{"formula": "bare (001) surface of monoclinic HfO2", "case": "surface Hf atom (bonded to 6 O, and to O of the adsorbate; 1.1 Å below the adsorbate-free surface's top heavy atom) beside intact adsorbed MeOH, surface coverage 0.95 nm⁻²", "xc": "PBEsol ΔSCF on r2SCAN+rVV10 geometries", "remark": "its lab check passed, but had no case like this; the surface is metastable, as it has a lower form; its calibration, in a metal, may not carry over; at best metastable, as a reacted form is lower; less sure for a transition metal in a compound", "binding energy E_b of the hafnium 4f7/2 level with respect to the vacuum level of the surface without adsorbates (calibrated to one measured line) [eV]": 21.87}
{"formula": "gas-phase dissociation Ru(cod)(CO) → Ru(CO) + cod", "case": "cod: 1,5-cyclooctadiene", "xc": "r2SCAN-D4//ωB97X-D3(BJ)", "remark": "not checked against measurements", "bond dissociation energy D_0 [eV]": 2.92}
{"formula": "α-quartz SiO2", "sg": "P3_221, no. 154", "case": "oxygen–silicon divacancy, charge +1, spin 1/2, about C1 symmetry, nucleus: O with 2 Si at 1.58 to 1.62 Å, 2.39 Å from the atom with the most spin", "xc": "hybrid DFT (HSE06)", "remark": "this charge is never the stable one", "a_iso(¹⁷O) [MHz]": -7.05, "¹⁷O axial hyperfine parameter b with A∥ = a + 2b [MHz]": -7.45, "nuclear quadrupole coupling constant of ¹⁷O [MHz]": -4.94, "EFG asymmetry (V_xx − V_yy)/V_zz": 0.21, "spin density integrated over the atom's Voronoi cell [electrons]": 0.038, "site-projected net spin of s character (PAW sphere) [electrons]": 0.001}
{"formula": "pristine iridium (111) substrate", "case": "C atom (bonded to O and Mo, and to Ir of the surface; one of 3 alike) of intact adsorbed Mo(CO)6, surface coverage 0.98 nm⁻²", "xc": "PBEsol ΔSCF on r2SCAN+rVV10 geometries", "remark": "its lab check passed, but had no case like this; at best metastable, as a reacted form is lower", "C 1s core-level binding energy (CLBE, Fermi-level reference, aligned to one measured peak) [eV]": 285.98}
{"formula": "fluorinated β-Ga2O3(010), with 11.6 F per nm²", "case": "reaction Ga* + 3 F* + 2 H2(g) → Ga vacancy + GaH2F(g) + 2 HF(g) at a top Ga atom (originally bonded to 3 F and 2 O), 1.37 nm² cell", "xc": "r2SCAN+rVV10", "remark": "this method missed its lab check on which materials etch; the surface is metastable, as it has a lower form", "energy change of the overall reaction per etched atom [eV]": 6.02}
{"formula": "zincite (ZnO)", "case": "Mn on the Zn site, charge q = +1, electron spin 2, symmetry ≈ Cs", "xc": "PBEsol on HSE06 geometries", "total spin-up minus spin-down population of the Mn atoms [electrons]": 3.58, "total spin-up minus spin-down population of the O atoms [electrons]": 0.35, "total spin-up minus spin-down population of the Zn atoms [electrons]": 0.08}
{"formula": "HF2⁻ attack on a Zr(OH)3-OZr(OH)3 cluster representing ZrO2 with Zr–O bond rupture in aqueous medium", "case": "microsolvated by 3 extra waters, 1 mol/L etchant, metal binds the entering ligand first", "xc": "LC-ωPBE-D3(BJ)/SMD//B3LYP-D4", "remark": "this method missed its lab check; the metal has fewer neighbors than in many solids, so may react far more easily than its film; the metal may hold too few waters; ωB97M-V's barriers on metals are below measured ones; forms with a further bridge, which can be much lower, were left out", "ΔG‡ at 25 °C (maximum rise in G from the reactants or any prior minimum) [kJ mol⁻¹]": 50.6, "per-bond log10 TST rate (rate in s⁻¹) for 1 M etchant at T = 25 °C": 3.9}
{"formula": "TiSi2 (titanium silicide)", "sg": "Fddd, no. 70", "case": "S at a vacancy trap on the Si sublattice, S coordination: 5 Ti + 7 Si, vacancy E_f included, S ref.: H2S with H2 evolved, Si ref.: pure element", "xc": "RPBE on rescaled r2SCAN geometries", "remark": "not checked against measurements", "solution energy without ZPE correction [eV]": 0.36, "ΔE_sol (with r2SCAN ZPE correction) [eV]": 0.27}
{"formula": "gas-phase electron-impact dissociative ionization e + COBr → CO⁺ + Br + 2e", "xc": "ωB97M-V//ωB97X-D3(BJ)", "remark": "not checked against measurements", "0 K thermochemical threshold energy [eV]": 14.06}
{"formula": "Pnma Rh2Si(010) under a thin melt-quenched TiN layer", "case": "45 atoms/nm² layer, averaged over 2 samples, 80 Å² surface cell", "xc": "DFT (r2SCAN)", "remark": "not checked against measurements; a learned potential made the layer; so thin a layer can crystallize, which makes the result depend on the cell; a wider cell would probably scatter more", "fraction of reflected electrons with conserved in-plane wavevector": 0.68, "electron band-switching probability on reflection": 0.56}
{"formula": "InGaZnO4 (R3m) containing 3.1×10²¹ cm⁻³ of Al_In defects (25% of In sites)", "case": "Ga and Zn ordered into distinct layers, neutral dopants in a periodic supercell, r2SCAN lattice constants of the pristine crystal", "xc": "DFT (r2SCAN)", "remark": "not checked against measurements", "average relative lattice constant change expected on relaxing the supercell [%]": -1.089, "relative change in lattice parameter c on relaxing the cell [%]": -0.328, "strain normal to the c axis if the cell were allowed to relax [%]": -1.469, "linear lattice strain per unit dopant concentration [Å³]": -3.55, "computed ΔE_g from dopant-induced strain only [eV]": 0.107}
{"formula": "pristine (110) facet of Ta", "case": "ordered monolayer of the phosphonic acid C4H11O3P (R-PO(OH)2 → RPO3H* + ½ H2, R = butyl), 3.72 molecules/nm², 2 per cell", "xc": "optB88-vdW on rev-vdW-DF2 geometries", "remark": "not checked against measurements; noisy by about 0.05 eV", "Φ_bare [eV]": 4.98}
{"formula": "Zn", "sg": "P63/mmc", "case": "coherent twin boundary on (10-12)", "xc": "DFT (r2SCAN)", "remark": "not checked against measurements", "fault energy per unit area [mJ/m²]": 197}
{"formula": "gas-phase reaction HF + SiCl(OSiH3)3 → HCl + SiF(OSiH3)3", "case": "second reactant: a molecular model of a chloride; surface modeled: silica", "xc": "ωB97X-D3(BJ)", "298 K reaction entropy at 1 bar [J/(mol K)]": -16.2, "ZPE contribution to the enthalpy of reaction [kJ mol⁻¹]": -2.4}
{"formula": "Nb2O5 glass", "case": "reaction Nb-O + H2O → Nb-OH + H-O of one molecule with one Nb-O bond, attack at the Nb of one NbO7 unit, 2.05 Å bond taken as typical, leaving O shared by 2 Nb with a bridging angle of 110°", "xc": "transition-state theory on r2SCAN+rVV10", "remark": "not checked against measurements; a learned potential made the glass; other bonds change too; the search is unsure in glasses with a metal; includes the molecule's move from another atom, where it may react more easily; the attacked bond doesn't fully break; no tunnelling or back reaction", "log10 of the first-order rate constant in s⁻¹ at 400 °C for a molecule adjacent to the bond": 1.8, "log10 of the first-order rate constant in s⁻¹ at 900 °C for a molecule adjacent to the bond": 6.4}
{"formula": "the gas-phase ion-pair formation e⁻ + Ni(CO)2(NMe3) → Ni(CO)2⁻ + NMe3⁺ + e⁻", "xc": "r2SCAN-D4//ωB97X-D3(BJ)", "remark": "not checked against measurements; the double hybrid and the other functionals disagree", "0 K thermochemical threshold energy [eV]": 7.92}
{"formula": "gaseous BMe(NH2)2", "case": "name: diamino(methyl)borane", "xc": "ωB97M-V//ωB97X-D3(BJ)", "N 2p weight in the hole orbital created by vertical ionization [%]": 100, "r_rms of the orbital vacated on vertical ionisation [Å]": 1.6}
{"formula": "4H-SiC", "sg": "P63mc", "case": "P on C's site next to interstitial H, 4H polytype, charge +1, spin 1/2, on the hexagonal site of C, about Cs symmetry, nucleus: Si with 3 C at 1.85 Å and 1 P at 2.15 Å, 2.48 Å from the atom with the most spin, mean of 2 alike", "xc": "DD-PBE0 on HSE06 geometries", "remark": "this charge is never the stable one; the isotropic part lacks core polarization", "isotropic hyperfine interaction with the ²⁹Si nucleus [MHz]": -25.4, "anisotropic HF interaction constant b for ²⁹Si (defined by A∥ = a + 2b) [MHz]": -2.99}
{"formula": "Mo2N (molybdenum nitride)", "sg": "I4_1/amd, no. 141", "case": "vacancy-assisted Mn migration, substituting for Mo, as a complex with a vacant Mo site", "xc": "optB86b-vdW on r2SCAN geometries", "remark": "the same calculation in r2SCAN missed its lab check; the host's order may not be its lowest; the perfect host can distort, which makes this less sure; may not be converged with the cell's size; a lower path may be missing", "Q at fixed vacancy concentration [eV]": 2.56}
{"formula": "a-GaZnO (Ga:Zn = 1:5)", "case": "Zn atom (bonded to 4 O; 3.34 Å from the defect) at interstitial H (charge -1; as H on metal; nearest metals Zn at 1.6 Å, Zn at 1.8 Å, Zn at 1.9 Å, Zn at 3.3 Å and Zn at 3.4 Å)", "xc": "DFT (r2SCAN)", "remark": "such values missed their lab check; a learned potential made the glass; usually not the lowest form at this charge", "⁶⁷Zn C_Q [MHz]": 26.4, "electric-field-gradient (EFG) asymmetry η": 0.82}
{"formula": "amorphous In-Ga-Zn-O (In:Ga:Zn = 4:1:1)", "case": "O atom (bonded to 3 In and 1 Ga at 2.18 to 2.21 Å), defect-free, melt-quenched sample 1", "xc": "LAK on r2SCAN geometries", "remark": "such values missed their lab check; a learned potential made the glass", "C_Q(¹⁷O) [MHz]": 2.75}
{"formula": "1T-PtSe2 monolayer, free-standing, with one top-side Se point vacancy and one Pt atom", "case": "relaxed adsorption configuration, approached from below", "xc": "r2SCAN+rVV10", "Bader charge on the Pt atom [e]": -0.04, "site-projected moment of Pt (Hirshfeld scheme) [μB]": 0.00, "total magnetic moment [μB]": 0, "distance of closest approach between Pt and Se atoms [Å]": 2.28, "nearest-neighbour Pt-Pt distance [Å]": 2.64}
{"formula": "TiN(111), with a full layer of O in the places of the next N, and H on one O in three", "case": "C atom (in C4HF5, which has no bond to the surface; bonded to H and 2 C) of reacted hexafluorobutadiene (split into C4HF5 (with H from the slab, with no bond to the surface) and HF (with H from the slab, with no bond to the surface)), coverage 1.08 per nm²", "xc": "r2SCAN ΔSCF on r2SCAN+rVV10 geometries", "remark": "not checked against measurements; an idealized termination; other products may be lower", "initial-state part of the C 1s shift (relative to C bonded to 2 C and F in gaseous C4F6, after adding the adsorbate-free surface's work function) [eV]": -4.20}
{"formula": "an isolated pair of neutral Na and Ca atoms", "case": "lowest electronic state found, head-on collision, by centre-of-mass energy", "xc": "scalar-relativistic r2SCAN", "remark": "not checked against measurements", "apsis of the collision at 1000 eV [Å]": 0.4061, "apsis of the collision at 3000 eV [Å]": 0.2467}
{"formula": "dissociation of H from adsorbed BH2OC(CH3)(CHC(CH3)(O)), leaving BHOC(CH3)(CHC(CH3)(O))* with H* also adsorbed, at Co(0001)", "xc": "harmonic transition-state theory on RPBE//rev-vdW-DF2", "remark": "the reactant is unbound in this method, so this means little", "base-10 logarithm of the forward reaction rate constant in s⁻¹ at 200 °C": 12.4, "base-10 logarithm of the forward reaction rate constant in s⁻¹ at 300 °C": 12.6, "base-10 logarithm of the forward reaction rate constant in s⁻¹ at 400 °C": 12.8}
{"formula": "TlCu4S3 (thallium copper sulfide)", "sg": "P4/mmm, no. 123", "case": "DFT-r2SCAN optimised crystal structure", "xc": "PBEsol + Boltzmann transport with a constant mean free path", "remark": "not checked against measurements", "orbital MR (B ⊥ I, Bλ = 100 T nm, three-axis average) [%]": 1.7, "orbital MR (B ⊥ I, Bλ = 1000 T nm, three-axis average) [%]": 55, "orbital magnetoresistance with field parallel to current (average of three axes, B times mean free path = 100 T nm) [%]": 0.76, "orbital magnetoresistance with field parallel to current (average of three axes, B times mean free path = 1000 T nm) [%]": 16}
{"formula": "gas-phase reaction MoO2Cl2(thf) → MoO2Cl2 + THF", "case": "thf: tetrahydrofuran", "xc": "r2SCAN-D4//PBE0-D3(BJ)", "remark": "this method missed its lab check", "enthalpy of bond dissociation at 298 K [kJ mol⁻¹]": 48.1}
{"formula": "CH3NH2* → CH2NH2* + H* on the Al-terminated θ-CuAl2(001) surface", "xc": "optB88-vdW//rev-vdW-DF2", "remark": "the same calculation in rev-vdW-DF2 missed its lab check", "E_a from the adsorbed reactant [eV]": 1.62, "TS energy vs. gas-phase reactant [eV]": 0.48}
{"formula": "reaction VO2Br(g) → VO2(g) + Br(g)", "xc": "ωB97M-V//ωB97X-D3(BJ)", "remark": "not checked against measurements; unsure, as CCSD(T) disagrees", "bond dissociation energy D_0 [eV]": 3.39}
{"formula": "gas-phase dissociation Mo(vinyl)F5 → Mo(vinyl)F4 + F", "xc": "r2SCAN-D4//ωB97X-D3(BJ)", "remark": "not checked against measurements", "bond dissociation energy D_0 [eV]": 3.54}
{"formula": "TiO2 in its rutile form", "case": "(001) film strained 25% of the way to the lattice of SnO2, space group I212121, the ideal rutile cell's axes a ≤ b", "xc": "r2SCAN+rVV10", "remark": "not checked against measurements; its symmetry isn't settled", "lattice constant a [Å]": 4.625, "cell length b [Å]": 4.625, "unit-cell dimension c [Å]": 2.936, "unit-cell volume per formula unit (V/Z) [Å³]": 31.39}
{"formula": "clean (110) surface of molybdenum", "case": "reaction MoCl5 → MoCl4* + Cl* at a full inhibitor layer of bis(dimethylamino)dimethylsilane (bound by SiMe2(NMe2)2 → SiC6H17N2* + ½ H2; 2.0 per nm²), less one molecule per cell,, A = 1.54 nm² per cell", "xc": "optB88-vdW//r2SCAN+rVV10", "remark": "not checked against measurements; other bonds change too", "ΔE_rxn (separated reactants → adsorbed products) [eV]": -6.66}